Crystal	Space group	Theory	Formation enthalpy [eV/atom]
Ni2RuRh3	Fddd, No. 70	DFT-r2SCAN	0.06